Simulation summary

PET-OMat-S (machine-learned potential) run on tetragonal NiAu3 in P4/mmm finished: mean atomic volume = 16 Å^3/atom
LDA (VWN) run on monoclinic TiSnS3Se in Pm finished: calculated band gap E_g = 0.0 eV
HISS run on monoclinic Y2AlGaO6 in P21/c finished: conduction-band effective mass = 0.52 m0
DFT-r2SCAN run on rhombohedral CdAlSbSe in R3m finished: calculated band gap E_g = 0.9 eV
r²SCAN+rVV10 run on monoclinic BaNbP2O8 in C2/m, uniaxial [100] strain of +2.25%, laterally clamped (remark: doubtful: a missing or small moment may come from starting with too little spin, or none) finished: N(E) within ~0.4 eV of E_F = 0.433 states/eV per atom
DFT-PBEsol run on monoclinic ordered SrSb0.5As2.5 in Cm finished: transverse elastic wave velocity in the polycrystal = 1.951 km/s, Debye characteristic temperature from elastic data = 218.6 K
DFT-PBEsol run on rhombohedral ordered HgSe0.8Te0.2 in R-3m finished: mean atomic volume = 24 Å^3/atom
HSE03 run on orthorhombic Nb5Pd in Cmmm finished: calculated band gap E_g = 0.0 eV
r²SCAN+rVV10 run on triclinic Au2Tl2I3Br5 in P1, ε_biax = +3% in the (001) plane, all other strains zero finished: calculated band gap E_g = 0.7 eV
DFT-HSE06 run on hexagonal Ir3Zn in P-6m2 finished: lowest zone-center optical phonon frequency (negative if imaginary) = 72.49 cm^-1
SevenNet-0 (machine-learned potential) run on TiCu2Si in F-43m finished: mean atomic volume = 13 Å^3/atom
DFT-PBEsol run on InAl2BSb4 in R3m (remark: without LO-TO splitting) finished: highest optical phonon frequency at Γ = 529 cm^-1